DFT results

r2SCAN meta-GGA predicts that orthorhombic ordered In<sub>0.2</sub>Al<sub>0.8</sub>Sb<sub>0.2</sub>As<sub>0.8</sub> [Imm2] (+1% biaxial strain in the (001) plane) has a unit-cell edge length a of 4.186 Å, a b-axis lattice constant of 4.186 Å, a c-axis lattice parameter of 29.01 Å, a D<sub>calc</sub> of 4.208 g/cm³, an average nearest-neighbor distance of 2.519 Å and a minimum first-shell coordination distance d<sub>min</sub> of As of 2.483 Å.
r2SCAN meta-GGA predicts that tetragonal ordered TaSi<sub>1.5</sub>Ge<sub>0.5</sub>C<sub>2</sub> [I-4m2] has a unit-cell edge length a of 3.307 Å, a c-axis lattice parameter of 24.96 Å, a D<sub>calc</sub> of 6.898 g/cm³, an average nearest-neighbor distance of 2.000 Å, a minimum first-shell coordination distance d<sub>min</sub> of Ta of 2.086 Å and a longest Ta–X distance (X = first-shell neighbor) of 2.090 Å.